Within r2SCAN+rVV10 with HSE06 band edges, the indium(101)/nickel oxide (100) contact (remark: this method failed a lab check: a barrier's change between two metals on one substrate) is found to have an E$_c$ − E$_F$ at the interface of 2.39 eV and an E$_F$ − E$_v$ at the interface of 2.24 eV.

Within r2SCAN+rVV10, a zirconium nitride (100)/niobium-germanium(100) junction is found to have a work of separation per unit area of 2.64 J m-2, a minimum interfacial distance of 2.13 Å and a V$_{CPD}$ of -1.54 eV.